At the DFT (r2SCAN) level, Ni at an interstitial site in zinc-blende gallium monoarsenide (ground-state structure at each charge state q) shows a defect relaxation volume for q = 0 of 7.4 Å3, a strain derivative of the formation energy in charge state 0 under tensile biaxial strain in the (001) plane of -38 meV/%, a strain derivative of the defect formation energy for uniaxial stress along [110] (tensile strain positive), charge state 0, minimum over defect orientations of -29 meV/% and a maximum ∂E_form/∂ε over orientations, uniaxial tension along [110] with lateral relaxation, charge state 0 of -9 meV/%.
According to PBEsol ΔSCF on HSE06 geometries, an added Cl atom (bonded to 2 Ga at 2.34 to 2.46 Å with an angle of 76°; 1.0 Å into the amorphous SiO2 from the interface at the Ga face (0001) of GaN) at a Ga dangling bond (backed by three N) with added Cl (charge 0; 0.1 Å into the amorphous SiO2 from the interface at the Ga face (0001) of GaN) in a stack of SiO2/GaN stack with interfaces on the polar GaN faces (remark: atoms' shifts narrowly missed their lab check; one small model of the interface) has a Cl 2p3/2 core-level energy below the GaN valence band maximum, with one-point calibration to experiment of 197.46 eV.
At the transition-state theory on r2SCAN+rVV10 level, a single adsorbed copper atom on (111)-oriented gold strained 3% in biaxial tension (remark: not checked against measurements; the prefactor is assumed, and may be tenfold off) shows an exchange rate per path with a surface atom at 25 °C of 52000 s⁻¹, an exchange rate per path with a surface atom at 100 °C of 1.9e+06 s⁻¹, an exchange rate per path with a surface atom at 250 °C of 1.1e+08 s⁻¹ and an exchange rate per path with a surface atom at 400 °C of 1.1e+09 s⁻¹.
According to harmonic transition-state theory on optB88-vdW//rev-vdW-DF2, MoO2I2* dissociation to MoOI2* + O* on Si/Mo(321) with 5.4 Si atoms/nm² (in-plane cell area 1.11 nm²) (remark: the same calculation in rev-vdW-DF2 missed its lab check on clean surfaces' barriers; may be too fast, as any rise to the separated fragments isn't counted) has a log10 of the reaction probability per gas-surface collision at 300 °C of 0.0.
At the RPBE at r2SCAN's lattice level, a substitutional Na impurity at the Ga site in wurtzite gallium mononitride (charge -1, Cs but nearly C3v symmetry, local vibrational mode: the 2nd highest of 8, mostly of atoms other than the defect's Na) (remark: may lie within the host's longitudinal optical band) shows a harmonic frequency ω of 735 cm-1.
According to DFT-PBEsol, adsorbed N* on the (111) facet of Al (aluminium) [Fm-3m, #225] (step-bound N* with 2 edge-row and 1 foot-row Al as bonded neighbors, 1 N* per 8.5 Å of close-packed B step (triangular microfacet), unreconstructed vicinal (332), 13.1 Å terraces) (remark: not checked against measurements; on a coarse k-mesh; may be a saddle) has a site energy referenced to the most favourable position at the step of 0.20 eV.
According to DFT (r2SCAN), the Mg–Ge complex (Mg_C–Ge_C) in cubic diamond (carbon) (ground-state structure at each charge state q) has a lowest eigenvalue of the elastic dipole tensor in charge state +1, with the Fermi level at the VBM (positive for lattice expansion) of 18.9 eV, an intermediate principal value of the elastic dipole tensor (positive = expansive) for charge state +1, Fermi level at the VBM of 64.2 eV and a highest principal component of the elastic dipole tensor, P_max (charge state +1, Fermi level at the valence band maximum, positive for expansion of the host) of 68.9 eV.
At the r2SCAN ΔSCF on r2SCAN+rVV10 geometries level, an O atom (in C2H3O2; bonded to C; accepting an H bond from O) of reacted acetic acid (split into C2H3O2 (on Hf) and H (on O)) on pristine surface of amorphous HfO2 (0.84 nm⁻² coverage) (remark: its lab check passed, but had no case like this; one small patch, and a learned potential made the glass; other products may be lower) shows an O 1s core ionization energy (relative to the vacuum level of the surface with no adsorbate, calibrated using one experimental peak) of 536.95 eV, an O 1s binding energy shift relative to the substrate peak of 1.35 eV, an O 1s XPS shift due to initial-state effects, measured from the substrate's own peak of 0.03 eV and a final-state contribution to the O 1s core-level shift relative to the substrate peak of 1.32 eV.
At the RPBE//rev-vdW-DF2 level, CH3CH(CH3)OH* → CH3C(CH3)OH* + H*, Rh(111), 2.5 Me-amd nm⁻² precoverage (1.57 nm² cell, Me-amd: N,N'-dimethylacetamidinate) (remark: any barrier to entering the layer is left out) shows an ETS relative to the gas-phase reactant of 2.19 eV.
At the optB86b-vdW on r2SCAN geometries level, Be at a substitutional site in Zr (zirconium) [P63/mmc, #194] (remark: not checked against measurements) shows an E_sol(Be) vs. bulk Be of 0.69 eV.
According to HSE06 on r2SCAN geometries, an O atom (neighbours Ga at 1.89 Å (which has 4 O), Ga at 1.92 Å (5 O), Ga at 2.07 Å (4 O); 2.68 Å from the defect) at an O vacancy with one H 3.3 Å away (charge 0; as H on metal; the missing O was bonded to 3 Ga; the metals nearest to the vacant site are Ga at 1.4 Å, Ga at 1.8 Å, Ga at 2.2 Å, Ga at 3.2 Å and Ga at 3.6 Å) in a-InGaO (In:Ga = 1:5) (remark: a learned potential made the glass; this form is never the stable one in HSE06) has a s-projected atomic spin population (PAW sphere) of 0.009 electrons and a l = 1 projected spin population in the atom's PAW augmentation sphere of 0.051 electrons.
At the r2SCAN + transition-state theory with a kT/h prefactor level, a regular Si-Si bond near the interface of SiO2 on relaxed Si0.25Ge0.75(001) (0.7 Å into the Si0.25Ge0.75 from interface 2, total charge 0, reaction: Si-Si + NH3 → Si-NH2 + H-Si) (remark: one path at one site in one model; an end point may not be fully relaxed; not checked against measurements) shows a log10 of the reverse-reaction rate per second with zero-point vibrational energy correction, 125 °C of -13.1 and a log10 of the reverse-reaction rate per second with zero-point vibrational energy correction, 400 °C of -2.2.
According to DFT (r2SCAN), a Zn atom (bonded to 3 O; to 4 O without the defect; 3.34 Å from the defect) at an O vacancy holding two H (charge +2; as one H on metal and a hydroxyl; the missing O was bonded to 2 Ga and 1 Zn; nearest metals Ga at 1.9 Å, Ga at 1.9 Å, Ga at 2.9 Å, Zn at 3.0 Å and Zn at 3.3 Å) in a-GaZnO (Ga:Zn = 1:2) (remark: not checked against measurements; a learned potential made the glass; without the cell's charged background, about 0.2 eV higher per unit of positive charge; with the core hole its sign may differ) has an initial-state Zn 1s core-level binding energy shift relative to the Zn average in the defect-free film of 0.70 eV and a change in the atom's initial-state Zn 1s binding energy on introducing the defect of 0.26 eV.
According to transition-state theory on r2SCAN+rVV10, the reaction Si-O + H2S → Si-SH + H-O of one molecule with one Si-O bond in amorphous SiO2 with one OH group to six Si (modelled as Si36O75H6) (at one 1.61 Å bond picked as typical, with the attacked Si bonded to 4 O, and the leaving O to 2 Si at an angle of 156° to the bond) (remark: not checked against measurements; the glass is a bond-switching model; no tunnelling or back reaction) has a common logarithm of the preexponential factor A in s⁻¹ (T = 25 °C, zero-point contribution included) of 13.9, a base-10 logarithm of the unimolecular rate constant in s⁻¹ for reaction of the pre-reactive complex at 400 °C of -5.4, a log10(r/s⁻¹) for the per-bond rate r at 400 °C and an equilibrium gas pressure of 1 bar of -12.3, a common logarithm of the preexponential factor A in s⁻¹ (T = 400 °C, zero-point contribution included) of 13.1, a base-10 logarithm of the unimolecular rate constant in s⁻¹ for reaction of the pre-reactive complex at 900 °C of 2.2 and a log10(r/s⁻¹) for the per-bond rate r at 900 °C and an equilibrium gas pressure of 1 bar of -4.8.
According to DFT-PBEsol, antisite disorder in RuAl [Pm-3m] (long-range order parameter 0.91, where 1 is ordered and 0 random, begun with parallel moments) has a root-mean-square displacement of atoms from their ideal lattice positions of 0.08 angstrom and an ε_max, largest principal strain against the volume-matched perfect crystal, in any cell, ±2 pp of 0.3 %.
At the DD-PBE0 on HSE06 geometries level, the Te–O complex (Te_P–O_P) in 3C-gallium monophosphide (charge +1, spin 1/2, about C1 symmetry, nucleus: Ga with 4 P at 2.36 Å, 3.87 Å from the atom with the most spin, the lower in isotropic coupling's size of 2 such) (remark: this charge is never the stable one) shows a Voronoi atomic spin population ρ of 0.021 electrons.
At the r2SCAN with semicore states level, an O atom (bonded to 1 In and 2 Ga at 1.81 to 2.08 Å) in amorphous indium gallium zinc oxide with an atomic ratio of In:Ga:Zn = 3:2:1 (undefected host, quenched structure no. 5) (remark: such values missed their lab check; a learned potential made the glass) shows a nuclear quadrupole coupling constant C_Q of ¹⁷O of 5.52 MHz.
At the harmonic transition-state theory on r2SCAN+rVV10//rev-vdW-DF2 level, the reaction Ru(CH3)(Cp)* → Ru(Cp)* + CH3* on Ru(0001) (remark: the same calculation in rev-vdW-DF2 missed its lab check on barriers; an adsorbate's ring lies on the surface, and has nearly left its metal; the barrier may be far too high, as the top wasn't joined to the reactant; no saddle, as the path falls straight to the products) shows a log10 k_fwd (s⁻¹) at 200 °C of 8.1, a log10 k_fwd (s⁻¹) at 300 °C of 8.8 and a log10 k_fwd (s⁻¹) at 400 °C of 9.3.
According to PBEsol + harmonic transition-state theory on rescaled r2SCAN geometries and vibrations, P migration by the interstitial mechanism in Ti [P63/mmc] (in the slowest direction, along [001]) (remark: not checked against measurements; most of the impurity would be trapped at vacancies, so a measured diffusivity would be lower; reaching this path from the most stable site may cost more) has a common logarithm of the diffusion constant in m² s⁻¹ at 100 °C of -16.1, a common logarithm of the diffusion constant in m² s⁻¹ at 400 °C of -11.3, a common logarithm of the diffusion constant in m² s⁻¹ at 800 °C of -9.1, an Arrhenius activation energy Ea of diffusion at 400 °C of 0.80 eV and a log10 of the diffusion pre-exponential factor D0 (m²/s) at 400 °C of -5.3.
At the LAK on r2SCAN geometries level, an O atom (bonded to 1 In and 2 Ga; 3.88 Å from the defect) at interstitial H (charge -1; as H on metal; nearest metals Zn at 1.6 Å, Zn at 1.8 Å, Zn at 2.9 Å, In at 3.3 Å and Ga at 3.5 Å) in amorphous indium gallium zinc oxide with an atomic ratio of In:Ga:Zn = 1:2:1 (remark: such values missed their lab check; a learned potential made the glass; usually not the lowest form at this charge; includes a lasting rearrangement of the glass) shows a nuclear quadrupole coupling constant C_Q of ¹⁷O of 4.46 MHz.
According to DFT (r2SCAN), an O atom (bonded to 2 In and 1 Ga; 3.86 Å from the defect) at an O vacancy holding two H (charge 0; as two H on metals; the missing O was bonded to 1 In and 2 Ga; nearest metals Ga at 1.8 Å, In at 2.2 Å, Ga at 2.4 Å, Ga at 3.4 Å and Ga at 3.8 Å) in amorphous indium gallium zinc oxide with an atomic ratio of In:Ga:Zn = 2:3:1 (remark: such values missed their lab check; a learned potential made the glass) has a nuclear quadrupole coupling constant C_Q of ¹⁷O of 4.90 MHz and a η (EFG) of 0.51.
According to harmonic transition-state theory on optB88-vdW//rev-vdW-DF2, the reaction Ni(CH2CHCH2)(Cp)* → Ni(CH2CHCH)(Cp)* + H* on Ni-terminated δ-Ni2Si(100) (axes b < a < c) precovered with 1.9 CH2CHCH2 per nm² (1.05 nm² cell) (remark: the same calculation in rev-vdW-DF2 missed its lab check on clean surfaces' barriers; the layer rearranges into a higher form than its reference, and a lower one may exist; an adsorbate's ring lies on the surface, and has nearly left its metal; may be too fast, as any rise to the separated fragments isn't counted) has a log10 k_fwd (s⁻¹) at 200 °C of 6.3, a log10 k_fwd (s⁻¹) at 300 °C of 7.5 and a log10 k_fwd (s⁻¹) at 400 °C of 8.3.
At the r2SCAN+rVV10 level, the etch step (*Ge)2(*GeI)GeI + H2O(g) → (*Ge)2(*GeI)Ge(OH) + HI(g) (H2O replacing I) on dimerized Ge(100)-(2×1) with one terminal Ge-I bond per dimer atom (simulation cell of 1.28 nm²) (remark: its k-points omit Γ, so the gap may be too wide) shows an E_HOMO (slab, before reaction, vs. vacuum) of -5.54 eV, a slab LUMO energy vs. vacuum before the reaction step of -4.41 eV and a highest occupied energy level of the slab relative to vacuum after the reaction step and removal of any gaseous product of -5.49 eV.
At the r2SCAN+rVV10 level, 2H-WS2 (P63/mmc) with a substitutional Cl_S density of 3.7×10²⁰ cm⁻³ (1% of the S sublattice) (bulk layered crystal, periodic array of neutral dopants, at the undoped r2SCAN+rVV10 lattice, site symmetry m) (remark: not checked against measurements; another form is close in energy, and other methods may prefer it) shows an average relative lattice constant change expected on relaxing the supercell of 0.034 %, a c-axis lattice strain upon cell relaxation of 0.073 %, a strain normal to the c axis if the cell were allowed to relax of 0.014 %, a Δa/a per unit doping concentration of 0.92 Å3 and a computed energy gap change attributable purely to doping-induced lattice strain of 0.004 eV.